DD-PBE0 on HSE06 geometries predicts that a substitutional Al impurity at the Ge site (Al_Ge) in quartz-type GeO2 (charge 0, spin 1/2, about C1 symmetry, nucleus: Ge with 4 O at 1.73 to 1.75 Å, 3.71 Å from the atom with the most spin) (remark: HSE06, which gave the structure, may spread the hole too far) has a quadrupole coupling eQVzz/h of ⁷³Ge of -14.9 MHz and a net spin on the atom (in its Voronoi cell) of -0.001 electrons.